Calculated properties

At the HSE06+SOC level, MgSe0.625Te0.375/MgS0.25Se0.3125Te0.4375 on GaSb(001) shows a conduction-band edge of the second layer above that of the first layer of 0.062 eV, a valence-band edge of the first layer above that of the second layer of -0.004 eV, a calculated Eg(first layer) of 2.824 eV and a calculated Eg(second layer) of 2.883 eV.